Simulation summary

formula & space group & case & method & result \\
\hline
MgLa2 & P4/mmm & (110) surface, 5.3 Å film & hybrid DFT (HSE06) & mean density of states in a window of roughly ±0.2 eV centred on E$_{F}$ 1.291 states/eV per atom \\
C$_{4}$MoSiTi$_{2}$ & P3m1 & Vac$_{Mo}^{×}$ (site 1 of 2), pure-element reservoirs, 48-atom supercell & DFT (r2SCAN) & formation energy E$_{f}$ 2.22 eV \\